DFT results

Zr4Co in I4/m
functional: r²SCAN
avg. spin mag. moment per Co (own + induced): 1.38 Bohr magnetons

K3Sc3SnS8 in R-3m
functional: r²SCAN
conduction-band effective mass parallel to the ab plane: 0.26 m0
effective mass of electrons along the crystallographic c axis: 2.4 m0

Tl3CuCd2F9 in C2/m
functional: r²SCAN
V/N: 16 Å³ per atom

Y$_{3}$Zn$_{7}$Ga$_{4}$ in C2/m
functional: r²SCAN
V/N: 18 Å³ per atom

V$_{3}$O$_{4}$F$_{2}$ in Pmn2$_{1}$
functional: r²SCAN+U
total magnetic moment per atom: 0.6 μ_B/atom

Hf$_{3}$Pd$_{5}$ in P4/mmm
functional: r²SCAN
bare Drude plasma energy: 4.35 eV
lowest unscreened intraband plasma energy over electric-field directions: 3.41 eV
lowest-energy plasmon: 11.41 eV
total solar absorptance of an opaque surface: 49 %
luminous transmittance of a 10 nm thick film: 45 %
spectral extent of optical hyperbolicity: 0.00 eV

Rb$_{3}$LaF$_{7}$ in Cm
functional: r²SCAN
mean Bader effective charge Q$_{B}$ of Rb: 0.91 e
mean Bader effective charge Q$_{B}$ of La: 2.33 e
mean Bader effective charge Q$_{B}$ of F: -0.72 e

SrMgAuGe2 in I-4m2
functional: r²SCAN
G-modulus: 40.2 GPa
E-modulus: 100 GPa
Poisson's coefficient ν: 0.25
mass per unit volume: 6.95 g/cm^3
bulk modulus −V(∂P/∂V): 66.1 GPa
elastic anisotropy (universal index): 0.14

CrNi2Si3 in Pmc21
functional: r²SCAN
⟨ε$_{2}$^inter⟩ (800–2500 nm): 16

ThRh$_{2}$Si$_{2}$ in I4/mmm
functional: r²SCAN
G-modulus: 96.8 GPa
E-modulus: 246 GPa
Poisson's coefficient ν: 0.27
mass per unit volume: 9.62 g/cm^3
bulk modulus −V(∂P/∂V): 177 GPa
elastic anisotropy (universal index): 0.30

CsNa$_{2}$PuI$_{6}$ in R3
functional: r²SCAN+rVV10
magnetisation μ$_{0M}$: 0.14 T

Sr3MgRe2N6 in P-3m1
functional: r²SCAN shifted to the HSE06 gap
n(E ⊥ c) at 589 nm: 2.57
n$_{c}$(589 nm): 2.45

NaTlBeF4 in P21/m
functional: r²SCAN+rVV10
hole effective mass along the b axis: 0.99 m0
m$_{h}$ at 13° to [001]: 4.3 m0
m* of holes at 13° from the normal to (100): 4.7 m0

InGe$_{6}$Se$_{8}$ in R-3
functional: r²SCAN+rVV10
magnitude of the Ge quadrupole coupling constant: 27.7 MHz
highest ν$_{NQR}$(Ge): 4.55 MHz

Rb$_{2}$NbF$_{7}$ in C2/c
functional: r²SCAN
electron effective mass: 31.00 m0

Ag(NH$_{3}$)I in P2$_{1}$/m
functional: r²SCAN+rVV10
electron DOS mass m$_{de}$: 0.33 m0
conduction-band effective DOS at 300 K: 4.8e+18 cm^-3
E$_{CB2}$ − E$_{CB1}$: 1.41 eV
hole mass: 1.5 m0
valence-band density-of-states effective mass: 4.2 m0
N$_{V}$ (300 K): 2.2e+20 cm^-3

monoclinic CrAuS₄ in P2/m
functional: r²SCAN
electron DOS mass m$_{de}$: 1.3 m0
conduction-band effective DOS at 300 K: 3.6e+19 cm^-3
energy separation to the next conduction band of the same spin: 0.04 eV
hole mass: 0.59 m0
valence-band density-of-states effective mass: 0.60 m0
N$_{V}$ (300 K): 1.2e+19 cm^-3

BiInSeS$_{2}$ in P2$_{1}$/m
functional: r²SCAN with spin–orbit coupling
VB spin splitting: 0.00 meV
k-linear spin-splitting coefficient of the valence band: 0.00 eV Å
conduction-band spin splitting: 0.00 meV
conduction band spin splitting parameter α$_{c}$: 0.00 eV Å

LaGaO$_{2}$S in P4mm
functional: r²SCAN
electron effective mass: 0.25 m0

RbNaMoS4 in P21/m
functional: r²SCAN+rVV10
electron DOS mass m$_{de}$: 1.2 m0
conduction-band effective DOS at 300 K: 3.4e+19 cm^-3
E$_{CB2}$ − E$_{CB1}$: 0.39 eV
hole mass: 1.6 m0
valence-band density-of-states effective mass: 3.8 m0
N$_{V}$ (300 K): 1.9e+20 cm^-3

Sc$_{3}$Ni$_{4}$Ga$_{2}$ in C2/m
functional: r²SCAN
absorption cross section per unit volume of a small sphere in water from 400 to 700 nm: 18 μm²/μm³
absorption cross section per unit volume of a small sphere in water from 700 to 1350 nm: 6.5 μm²/μm³

C$_{11}$H$_{8}$ClN$_{3}$O in P-1
functional: HSE06
calculated bandgap energy: 3.4 eV

LiPbUCl$_{6}$ in P-31c
functional: r²SCAN+U
effective hole mass along the crystallographic c axis: 41 m0

TaRh$_{2}$Cu in P4/mmm
functional: r²SCAN
main component V$_{zz}$ of the EFG tensor at Cu: -3.07 ×10²¹ V/m²
copper electric field gradient (EFG) asymmetry parameter: 0.00
magnitude of the Cu quadrupole coupling constant: 16.4 MHz
highest ν$_{NQR}$(Cu): 8.18 MHz

NiZn$_{3}$ in P6$_{3}$/mmc
functional: r²SCAN
wavelength of the dip in reflectivity: 540 nm
minimum reflectance of the dip: 35 %

Sr$_{2}$IrInN in P4/mmm
functional: r²SCAN
CIE L*: 82
a*: 9
CIE b*: 17
C* value in CIELAB color space: 19

CaCu$_{4}$S$_{3}$ in Cmcm
functional: HSE06
calculated bandgap energy: 1.0 eV

Li$_{2}$CaP$_{2}$O$_{7}$ in R32
functional: HSE06
calculated bandgap energy: 6.9 eV

BaAu$_{10}$Bi in Pmmm
functional: r²SCAN
absorptive part of the interband relative permittivity at 3 eV: 11
absorptive part of the interband relative permittivity at 5 eV: 5.5

Sr3Ir4Sn4 in I-43m
functional: r²SCAN
G-modulus: 36.5 GPa
E-modulus: 98.1 GPa
Poisson's coefficient ν: 0.34
mass per unit volume: 9.37 g/cm^3
bulk modulus −V(∂P/∂V): 104 GPa
elastic anisotropy (universal index): 0.06

NaCuPuS3 in Cmcm
functional: r²SCAN
mean Bader effective charge Q$_{B}$ of Na: 0.89 e
mean Bader effective charge Q$_{B}$ of Cu: 0.46 e
mean Bader effective charge Q$_{B}$ of Pu: 1.90 e
mean Bader effective charge Q$_{B}$ of S: -1.08 e

Na$_{3}$Cd$_{3}$OsO$_{8}$ in R-3m
functional: r²SCAN
main component V$_{zz}$ of the EFG tensor at Na: -0.82 ×10²¹ V/m²
sodium electric field gradient (EFG) asymmetry parameter: 0.02
magnitude of the Na quadrupole coupling constant: 2.06 MHz
highest ν$_{NQR}$(Na): 1.03 MHz
main component V$_{zz}$ of the EFG tensor at Cd: -13.7 ×10²¹ V/m²
cadmium electric field gradient (EFG) asymmetry parameter: 0.86